Computed values

| Compound | Space group | Case | Method | Remark | Result | observed |
|---|---|---|---|---|---|---|
| cesium cerium bromide Cs2CeBr6 | P-3m1 | - | MS2 | doubtful: it includes the strain energy of another functional's geometry | formation enthalpy -1.91 eV/atom | - |
| In3Ga2P4As | I-4m2 | substitutional Si impurity at the As site, 1 in 5 | mTASK | - | calculated largest eigenvalue gap in the neighborhood of the Fermi level 1.646 eV; calculated E_LUMO − E_HOMO 0.000 eV | - |
| Hf3NbAl2 intermetallic | P-3m1 | substitutional vanadium impurity at the Hf site (11-fold site), 1 in 18 | DFT-PBEsol | - | DOS within ~0.4 eV of EF 0.772 states/eV per atom | - |
| hafnium titanium bismuth phosphide HfTi3Bi2P2 | P3m1 | (11-20) surface, 7.3 Å film | BEEF-vdW | - | DOS within ~0.2 eV of EF 0.713 states/eV per atom | - |
| Cd4FeOTeSe3 | P1 | - | DFT-r2SCAN | doubtful: the run may have ended in a false, metastable or unconverged electronic or spin state | DOS within ~0.4 eV of EF 0.280 states/eV per atom; spin polarisation in the vicinity of the Fermi level -97.42 % | - |
| Hf3Fe2In intermetallic | P4/mmm | - | PET-OMat-S (machine-learned potential) | without LO-TO splitting | highest optical phonon frequency at Γ 232 1/cm | - |
| MgZnO2 | Pmc21 | N substituting for O (next to 3 Mg and 1 Zn), 1 in 16 | DFT-HSE06 | doubtful | calculated largest eigenvalue gap in the neighborhood of the Fermi level 1.897 eV | Mg0.5Zn0.5O (alloy): band gap = 4.5 eV (film) |
| Hf4NiAl intermetallic | P4/mcc | - | DFT-PBEsol | - | lowest ω_opt(Γ) (< 0 if imaginary) 65.01 1/cm | - |
| platinum palladium aluminum germanide PtPd3Al3Ge | R3 | substitutional Li impurity at the Pd site, 1 in 12 | DFT-PBEsol | - | DOS within ~0.4 eV of EF 0.280 states/eV per atom | - |
| manganese boride MnB | I41/amd | substitutional vanadium impurity at the Mn site, 1 in 16 | r2SCAN+rVV10 | - | DOS within ~0.4 eV of EF 0.379 states/eV per atom; spin polarisation in the vicinity of the Fermi level 10.63 %; net magnetic moment of the simulation cell (spin only) 32.25 μB; maximum atom-resolved spin moment 2.370 μB | - |
| Ca4ZnCu5Al2 intermetallic | Amm2 | - | DFT-r2SCAN | - | DOS within ~0.4 eV of EF 0.443 states/eV per atom; modulus of rigidity (Hill average) 37.75 GPa; VRH-averaged elastic modulus E 94.88 GPa; E_mix (ref. Ca2Zn3Al and Ca2Cu3Al, both P63/mmc) -3.496 meV atom⁻¹; Poisson's ratio (Voigt–Reuss–Hill average) 0.257; speed of sound (longitudinal, polycrystalline) 5.055 km/s | - |
| BaZnGa | Pnma | neutral Ga vacancy, 24-atom cell | r2SCAN+D4 | - | DOS within ~0.4 eV of EF 0.546 states/eV per atom | - |